Computed values

sodium cobalt orthosilicate (Na2CoSiO4) in C2/m; PBEsol; volume per atom 10 Å3/atom